- RbCuTiS3 (P2_1/m): r2SCAN with spin–orbit coupling SOC-induced valence-band spin splitting 0.00 meV, linear-in-k valence-band spin-splitting parameter 0.00 eV Å, spin splitting ΔCB 0.00 meV, SOC-induced spin-splitting parameter α (conduction band) 0.00 eV Å
- V2Fe3Ge2 (R3m): r2SCAN with spin–orbit coupling SOC-induced valence-band spin splitting 10 meV, linear-in-k valence-band spin-splitting parameter 0.19 eV Å, spin splitting ΔCB 0.00 meV
- RbLiPtBr6 (P312): r2SCAN with spin–orbit coupling SOC-induced valence-band spin splitting 170 meV, spin splitting ΔCB 22 meV
- FeAsP (P2/m): r2SCAN with spin–orbit coupling SOC-induced valence-band spin splitting 0.00 meV, linear-in-k valence-band spin-splitting parameter 0.00 eV Å, spin splitting ΔCB 0.00 meV, SOC-induced spin-splitting parameter α (conduction band) 0.00 eV Å
- Ag2CdSiTeSe3 (Cm): r2SCAN with spin–orbit coupling SOC-induced valence-band spin splitting 27 meV, spin splitting ΔCB 0.00 meV, SOC-induced spin-splitting parameter α (conduction band) 0.34 eV Å
- ThP2O6F2 (P-3m1): r2SCAN with spin–orbit coupling SOC-induced valence-band spin splitting 0.00 meV, linear-in-k valence-band spin-splitting parameter 0.00 eV Å, spin splitting ΔCB 0.00 meV, SOC-induced spin-splitting parameter α (conduction band) 0.00 eV Å
- CsYGeSe3 (P2_1/m): r2SCAN with spin–orbit coupling SOC-induced valence-band spin splitting 0.00 meV, linear-in-k valence-band spin-splitting parameter 0.00 eV Å, spin splitting ΔCB 0.00 meV, SOC-induced spin-splitting parameter α (conduction band) 0.00 eV Å
- NaNpTiO6 (P-31c): r2SCAN with spin–orbit coupling SOC-induced valence-band spin splitting 0.00 meV, linear-in-k valence-band spin-splitting parameter 0.00 eV Å, spin splitting ΔCB 0.00 meV, SOC-induced spin-splitting parameter α (conduction band) 0.00 eV Å